Calculated properties

Crystal	Space group	Method	Result
Cr3S4-type FeTi2S4	-	r2SCAN meta-GGA	shear modulus 50 GPa; Young's modulus 122 GPa
zinc-blende ZnSe	F-43m	r2SCAN+rVV10	net moment 0.00 μB per atom